## trigonal bismuth indium fluoride (BiInF6) in P-3
HSE06 results
remark: doubtful: it relaxed to a cell whose proportions differ from the given one's by over 8%
total energy with respect to the R-3-ordered phase: 7.151 meV/atom

## AuAgF6 in P3
optB88-vdW results
remark: doubtful: it includes the strain energy of another functional's geometry
total energy with respect to the R-3-ordered phase: 64.00 meV/atom